- wurtzite GaN in P63mc, Mn on Ga's site next to interstitial H, in its lowest form at each charge: HSE06 (remark: the pair may not be bound; not checked against measurements) thermodynamic transition level ε(+2/+1) relative to the valence band maximum at a hydrostatic volumetric strain of -1.5% 0.270 eV, thermodynamic transition level ε(+2/+1) relative to the valence band maximum at a hydrostatic volumetric strain of +1.5% 0.272 eV, thermodynamic transition level ε(+2/+1) relative to the valence band maximum under -2% biaxial strain in the (001) plane 0.273 eV, thermodynamic transition level ε(+2/+1) relative to the valence band maximum under +2% biaxial strain in the (001) plane 0.136 eV, ε(+2/+1) − E<sub>VBM</sub> for the lowest-energy orientation under [100] uniaxial stress at -1% strain 0.204 eV, ε(+2/+1) − E<sub>VBM</sub> for the lowest-energy orientation under [100] uniaxial stress at +1% strain 0.188 eV
- wurtzite AlN in P63mc, Be on Al's site next to Mg on Al's site, in its lowest form at each charge: HSE06 (remark: the pair may not be bound; its two charges lie on unlike sites or axes; not checked against measurements) thermodynamic transition level ε(-1/-2) relative to the valence band maximum at a hydrostatic volumetric strain of -1.5% 1.657 eV, thermodynamic transition level ε(-1/-2) relative to the valence band maximum at a hydrostatic volumetric strain of +1.5% 1.634 eV, thermodynamic transition level ε(-1/-2) relative to the valence band maximum under -2% biaxial strain in the (001) plane 1.802 eV, thermodynamic transition level ε(-1/-2) relative to the valence band maximum under +2% biaxial strain in the (001) plane 1.465 eV, ε(-1/-2) − E<sub>VBM</sub> for the lowest-energy orientation under [100] uniaxial stress at -1% strain 1.679 eV, ε(-1/-2) − E<sub>VBM</sub> for the lowest-energy orientation under [100] uniaxial stress at +1% strain 1.611 eV
- monoclinic HfO2 in P21/c, Sn on Hf's site next to interstitial Cu, in its lowest form at each charge: HSE06 (remark: not checked against measurements) thermodynamic transition level ε(+1/-1) relative to the valence band maximum at a hydrostatic volumetric strain of -1.5% 4.250 eV, thermodynamic transition level ε(+1/-1) relative to the valence band maximum at a hydrostatic volumetric strain of +1.5% 4.024 eV, thermodynamic transition level ε(+1/-1) relative to the valence band maximum under -2% biaxial strain in the (001) plane 4.417 eV, thermodynamic transition level ε(+1/-1) relative to the valence band maximum under +2% biaxial strain in the (001) plane 3.852 eV, CTL (+1/-1) referenced to the valence band edge at -1% strain, uniaxial loading along [100] 4.193 eV, CTL (+1/-1) referenced to the valence band edge at +1% strain, uniaxial loading along [100] 4.061 eV
- bixbyite In2O3 in Ia-3, N on O's site next to Zr on In's site, in its lowest form at each charge: HSE06 (remark: the pair may not be bound; its two charges lie on unlike sites or axes; not checked against measurements) thermodynamic transition level ε(+2/0) relative to the valence band maximum at a hydrostatic volumetric strain of -1.5% 1.437 eV, thermodynamic transition level ε(+2/0) relative to the valence band maximum at a hydrostatic volumetric strain of +1.5% 1.490 eV, charge transition level ε(+2/0) relative to the VBM at -2% biaxial strain in the (001) plane, most favorable defect orientation 1.472 eV, charge transition level ε(+2/0) relative to the VBM at +2% biaxial strain in the (001) plane, most favorable defect orientation 1.521 eV, ε(+2/0) − E<sub>VBM</sub> for the lowest-energy orientation under [110] uniaxial stress at -1% strain 1.476 eV, ε(+2/0) − E<sub>VBM</sub> for the lowest-energy orientation under [110] uniaxial stress at +1% strain 1.477 eV
- GaSb-I, (V<sub>Sb</sub> + V<sub>Ga</sub>) complex, in its lowest form at each charge: HSE06 (remark: not checked against measurements) thermodynamic transition level ε(0/-2) relative to the valence band maximum at a hydrostatic volumetric strain of -1.5% 0.354 eV, thermodynamic transition level ε(0/-2) relative to the valence band maximum at a hydrostatic volumetric strain of +1.5% 0.536 eV, charge transition level ε(0/-2) relative to the VBM at -2% biaxial strain in the (001) plane, most favorable defect orientation 0.144 eV, ε(0/-2) − E<sub>VBM</sub> for the lowest-energy orientation under [110] uniaxial stress at -1% strain 0.312 eV, ε(0/-2) − E<sub>VBM</sub> for the lowest-energy orientation under [110] uniaxial stress at +1% strain 0.443 eV
- zincblende AlAs, vanadium substituting for Al, in its lowest form at each charge: HSE06 (remark: not checked against measurements) thermodynamic transition level ε(0/-1) relative to the valence band maximum at a hydrostatic volumetric strain of -1.5% 1.678 eV, thermodynamic transition level ε(0/-1) relative to the valence band maximum at a hydrostatic volumetric strain of +1.5% 1.627 eV, charge transition level ε(0/-1) relative to the VBM at -2% biaxial strain in the (001) plane, most favorable defect orientation 1.591 eV, charge transition level ε(0/-1) relative to the VBM at +2% biaxial strain in the (001) plane, most favorable defect orientation 1.455 eV, ε(0/-1) − E<sub>VBM</sub> for the lowest-energy orientation under [110] uniaxial stress at -1% strain 1.590 eV, ε(0/-1) − E<sub>VBM</sub> for the lowest-energy orientation under [110] uniaxial stress at +1% strain 1.593 eV
- monoclinic Ga<sub>2</sub>O<sub>3</sub>, (Ge<sub>Ga</sub> + Fe<sub>Ga</sub>) complex, in its lowest form at each charge: HSE06 (remark: the supercell may bias an open shell's anisotropy; its two charges lie on unlike sites or axes; not checked against measurements) thermodynamic transition level ε(+1/0) relative to the valence band maximum at a hydrostatic volumetric strain of -1.5% 3.339 eV, thermodynamic transition level ε(+1/0) relative to the valence band maximum at a hydrostatic volumetric strain of +1.5% 3.241 eV, thermodynamic transition level ε(+1/0) relative to the valence band maximum under -2% biaxial strain in the (001) plane 3.394 eV, thermodynamic transition level ε(+1/0) relative to the valence band maximum under +2% biaxial strain in the (001) plane 3.074 eV, CTL (+1/0) referenced to the valence band edge at -1% strain, uniaxial loading along [100] 3.298 eV, CTL (+1/0) referenced to the valence band edge at +1% strain, uniaxial loading along [100] 3.280 eV
- rutile SnO2 in P42/mnm, Sb on Sn's site next to Zn on Sn's site, in its lowest form at each charge: HSE06 (remark: the supercell may bias an open shell's anisotropy; not checked against measurements) thermodynamic transition level ε(+1/0) relative to the valence band maximum at a hydrostatic volumetric strain of -1.5% 0.475 eV, thermodynamic transition level ε(+1/0) relative to the valence band maximum at a hydrostatic volumetric strain of +1.5% 0.498 eV, thermodynamic transition level ε(+1/0) relative to the valence band maximum under -2% biaxial strain in the (001) plane 0.511 eV, thermodynamic transition level ε(+1/0) relative to the valence band maximum under +2% biaxial strain in the (001) plane 0.473 eV, ε(+1/0) − E<sub>VBM</sub> for the lowest-energy orientation under [100] uniaxial stress at -1% strain 0.495 eV, ε(+1/0) − E<sub>VBM</sub> for the lowest-energy orientation under [100] uniaxial stress at +1% strain 0.492 eV
- diamond (C), (O<sub>C</sub> + Mg<sub>C</sub>) complex, in its lowest form at each charge: HSE06 (remark: the spin is unsure) thermodynamic transition level ε(0/-1) relative to the valence band maximum at a hydrostatic volumetric strain of -1.5% 2.196 eV, thermodynamic transition level ε(0/-1) relative to the valence band maximum at a hydrostatic volumetric strain of +1.5% 2.172 eV, charge transition level ε(0/-1) relative to the VBM at -2% biaxial strain in the (001) plane, most favorable defect orientation 2.002 eV, ε(0/-1) − E<sub>VBM</sub> for the lowest-energy orientation under [110] uniaxial stress at -1% strain 2.153 eV
- low quartz (SiO<sub>2</sub>), (S<sub>O</sub> + P<sub>Si</sub>) complex, in its lowest form at each charge: HSE06 (remark: the pair may not be bound; the supercell may bias an open shell's anisotropy; not checked against measurements) thermodynamic transition level ε(+2/+1) relative to the valence band maximum at a hydrostatic volumetric strain of -1.5% 0.064 eV, thermodynamic transition level ε(+2/+1) relative to the valence band maximum under -2% biaxial strain in the (001) plane 0.125 eV, ε(+2/+1) − E<sub>VBM</sub> for the lowest-energy orientation under [100] uniaxial stress at -1% strain 0.056 eV, ε(+2/+1) − E<sub>VBM</sub> for the lowest-energy orientation under [100] uniaxial stress at +1% strain 0.003 eV
- alpha-Al2O3 in R-3c, C on Al's site next to Ga on Al's site, in its lowest form at each charge: HSE06 (remark: the supercell may bias an open shell's anisotropy; not checked against measurements) thermodynamic transition level ε(+2/+1) relative to the valence band maximum at a hydrostatic volumetric strain of -1.5% 0.618 eV, thermodynamic transition level ε(+2/+1) relative to the valence band maximum at a hydrostatic volumetric strain of +1.5% 0.685 eV, thermodynamic transition level ε(+2/+1) relative to the valence band maximum under -2% biaxial strain in the (001) plane 0.525 eV, thermodynamic transition level ε(+2/+1) relative to the valence band maximum under +2% biaxial strain in the (001) plane 0.591 eV, ε(+2/+1) − E<sub>VBM</sub> for the lowest-energy orientation under [100] uniaxial stress at -1% strain 0.632 eV, ε(+2/+1) − E<sub>VBM</sub> for the lowest-energy orientation under [100] uniaxial stress at +1% strain 0.650 eV
- 4H-SiC, F at an interstitial site complexed with vanadium substituting for Si, in its lowest form at each charge: HSE06 (remark: not checked against measurements) thermodynamic transition level ε(-1/-2) relative to the valence band maximum at a hydrostatic volumetric strain of -1.5% 2.419 eV, thermodynamic transition level ε(-1/-2) relative to the valence band maximum at a hydrostatic volumetric strain of +1.5% 2.316 eV, thermodynamic transition level ε(-1/-2) relative to the valence band maximum under -2% biaxial strain in the (001) plane 2.394 eV, thermodynamic transition level ε(-1/-2) relative to the valence band maximum under +2% biaxial strain in the (001) plane 2.171 eV, ε(-1/-2) − E<sub>VBM</sub> for the lowest-energy orientation under [100] uniaxial stress at -1% strain 2.330 eV, ε(-1/-2) − E<sub>VBM</sub> for the lowest-energy orientation under [100] uniaxial stress at +1% strain 2.315 eV
- zinc-blende GaAs in F-43m, Ru on Ga's site, in its lowest form at each charge: HSE06 (remark: the spin is unsure) thermodynamic transition level ε(0/-1) relative to the valence band maximum at a hydrostatic volumetric strain of -1.5% 1.069 eV, thermodynamic transition level ε(0/-1) relative to the valence band maximum at a hydrostatic volumetric strain of +1.5% 1.041 eV, charge transition level ε(0/-1) relative to the VBM at -2% biaxial strain in the (001) plane, most favorable defect orientation 1.031 eV, charge transition level ε(0/-1) relative to the VBM at +2% biaxial strain in the (001) plane, most favorable defect orientation 0.828 eV, ε(0/-1) − E<sub>VBM</sub> for the lowest-energy orientation under [110] uniaxial stress at -1% strain 0.982 eV, ε(0/-1) − E<sub>VBM</sub> for the lowest-energy orientation under [110] uniaxial stress at +1% strain 1.043 eV